DFT results

hexagonal lanthanum(III) oxide, tin at the lanthanum position (Sn_{La}), overall spin moment 0 μB when the defect charge is -1, 1 μB when it is -2, metastable arrangement when it is -1 by DD-r²SCAN (remark: one charge is never the lowest (negative U); one vibration describes it poorly; from an extrapolated curve; such values missed their lab check) -> Huang–Rhys factor in charge state -2, starting from the geometry of charge state -1 96
zinc-blende gallium(III) arsenide, silicon-vacancy pair (Si_{As}–v_{As}), spin-polarized, total moment 1 μB at charge state +1 and 0 μB at charge state 0 by HISS (remark: one charge is never the lowest (negative U); one vibration describes it poorly; from an extrapolated curve; such values missed their lab check) -> Huang–Rhys factor in charge state +1, starting from the geometry of charge state 0 83